Calculations on Hf6RhAs2 in No. 189 with r²SCAN yield an interband part of Im ε(ω) at a photon energy of 0.5 eV of 39, an interband part of Im ε(ω) at a photon energy of 0.75 eV of 33, an interband part of Im ε(ω) at a photon energy of 1 eV of 30, an interband part of Im ε(ω) at a photon energy of 1.25 eV of 26, an interband part of Im ε(ω) at a photon energy of 1.5 eV of 29 and an interband part of Im ε(ω) at a photon energy of 2 eV of 24. Calculations on CuIn3 in No. 11 with r²SCAN yield an interband part of Im ε(ω) at a photon energy of 0.5 eV of 75, an interband part of Im ε(ω) at a photon energy of 0.75 eV of 72, an interband part of Im ε(ω) at a photon energy of 1 eV of 79, an interband part of Im ε(ω) at a photon energy of 1.25 eV of 62, an interband part of Im ε(ω) at a photon energy of 1.5 eV of 47 and an interband part of Im ε(ω) at a photon energy of 2 eV of 24. Calculations on ScMgZnGa in No. 216 with r²SCAN yield an interband part of Im ε(ω) at a photon energy of 0.5 eV of 110, an interband part of Im ε(ω) at a photon energy of 0.75 eV of 87, an interband part of Im ε(ω) at a photon energy of 1 eV of 42, an interband part of Im ε(ω) at a photon energy of 1.25 eV of 17, an interband part of Im ε(ω) at a photon energy of 1.5 eV of 14 and an interband part of Im ε(ω) at a photon energy of 2 eV of 17. With r²SCAN, we obtain for Rh6AuZn5 in No. 71 an interband part of Im ε(ω) at a photon energy of 0.5 eV of 128, an interband part of Im ε(ω) at a photon energy of 0.75 eV of 60, an interband part of Im ε(ω) at a photon energy of 1 eV of 28, an interband part of Im ε(ω) at a photon energy of 1.25 eV of 18, an interband part of Im ε(ω) at a photon energy of 1.5 eV of 15 and an interband part of Im ε(ω) at a photon energy of 2 eV of 18.